Simulation summary

DFT (PBE) run on Ge1 Hf1 Si3 V3 in Pm, No. 6 finished: mean distance d_avg of the 7 nearest atoms from the V site = 2.579 Å
DFT (PBE) run on VO2 (vanadium(IV) oxide) in P2_1/c, No. 14 finished: mean distance d_avg of the 7 nearest atoms from the V site = 2.004 Å
DFT (r2SCAN) run on Si4 Ti3 V1 in Pm, No. 6 finished: mean distance d_avg of the 7 nearest atoms from the V site = 2.563 Å
DFT (PBE) run on O4 Ta1 V1 in P2_1, No. 4 finished: mean distance d_avg of the 7 nearest atoms from the V site = 2.094 Å